Simulation summary

With r2SCAN+rVV10, we obtain for NiSiSe [Pca2$_1$, No. 29] an energy of formation of -0.35 eV per atom.
Calculations on Pb$_2$MnF$_6$ [C2/m, No. 12] with r2SCAN+U yield an energy of formation of -2.66 eV per atom.
Calculations on K$_2$NiF$_5$ [Cmc2$_1$, No. 36] with r2SCAN+U yield an energy of formation of -2.54 eV per atom.
With r2SCAN+U, we obtain for MnCrCl$_4$ [P2$_1$2$_1$2, No. 18] an energy of formation of -1.47 eV per atom.